Simulation summary

According to PBEsol ΔSCF on r²SCAN+rVV10 geometries, a C atom (bonded to H and 2 O) of intact adsorbed HCOOH on bare Ge(100) in the p(2×2) buckled-dimer reconstruction (at a coverage of 0.78/nm²) (remark: less sure, as electrons probably drifted into a level that the hole pulls down) has a BE(C 1s) relative to E_vac of the surface prior to adsorption (single-line experimental calibration) of 293.13 eV.